Compound, Symmetry, Method, N(E_F) with SOC [per eV per atom]
Sr2Pd4CuSb3, "P-4m2, #115", DFT-r2SCAN, 0.46